| Formula | System | Functional | Remark | Result |
|---|---|---|---|---|
| pristine (001) facet of C54-type TiSi₂ | surface Ti atom (bonded to 8 Si, and to O of the adsorbate; 0.2 Å above the adsorbate-free surface's top heavy atom) beside intact adsorbed OH, coverage = 0.64/nm2 | r2SCAN on r2SCAN+rVV10 geometries | the thin slab distorts; the surface is metastable, as it has a lower form | Bader charge on Ti in the ground state 1.51 e; atoms-in-molecules (AIM) charge on Ti with the core vacancy present and its charge counted 1.09 e |
| anatase (TiO₂) | nearest-neighbor V_{Ti}–V_{O} pair, in the q = -2 charge state | r2SCAN | HSE06 may give another structure | q_Bader(Ti) averaged over 2 atoms 3.8 Å from the defect center 2.29 e; Ti Bader charge (one atom, 4.7 Å from the defect center) 2.29 e |
| clean (100)-oriented TiN surface | surface Ti atom (bonded to 5 N, and to P of the adsorbate; 0.1 Å below the adsorbate-free surface's top heavy atom) beside intact adsorbed PH3, coverage = 0.86/nm2 | r2SCAN on r2SCAN+rVV10 geometries | - | Bader charge on Ti in the ground state 1.79 e; atoms-in-molecules (AIM) charge on Ti with the core vacancy present and its charge counted 1.41 e |